1. unsupported (112) nanosheet comprising 8 cationic layers of t-Hf0.5Zr0.5O2 (P42/nmc), indexed with a = 3.6 Å, b = 3.6 Å, c = 5.2 Å, Hf and Zr on alternating planes, each surface with 1 × (2 Cl in place of one O) per 37 Å²: r²SCAN+rVV10 (remark: not checked against measurements; the film left that phase as it relaxed, and what it became depends on the search) ECoN in cation layer 1 from the surface (mean of both sides) 5.8, ECoN in cation layer 2 from the surface (mean of both sides) 6.2, ECoN in cation layer 3 from the surface (mean of both sides) 6.8, ECoN in cation layer 4 from the surface (mean of both sides) 6.7
2. a free-standing (101) film of 5 cation layers cut from tetragonal (P42/nmc) ZrO2, indexed on a 3.6 × 3.6 × 5.2 Å cell, with 4 × (O added as a peroxide) on each face per 45 Å² cell: r²SCAN+rVV10 (remark: not checked against measurements) effective coordination number in cation layer 1, counted from the surface with the higher vacuum level 7.5, effective coordination number in cation layer 2, counted from the surface with the higher vacuum level 6.2, effective coordination number in cation layer 3, counted from the surface with the higher vacuum level 6.5, effective coordination number in cation layer 4, counted from the surface with the higher vacuum level 6.1, effective coordination number in cation layer 5, counted from the surface with the higher vacuum level 7.6